DFT results

Crystal; Space group; System; Method; Surface energy [J/m2]; measured
MgNiO2; I41/amd; (101) face, terminated by MgO over NiO; r2SCAN+U; 1.78; -
Bi; Im-3m; (100) surface, ending in Bi over Bi; r2SCAN+rVV10; 0.46; Bi (phase not stated): mean surface energy 0.55 J/m² (523 K)
TcP3; Pnma; (100) surface, ending in P over Tc; r²SCAN; 1.71; -
MnTaO4; P2/c; (011) surface, ending in O over Mn; r2SCAN+U; 1.12; -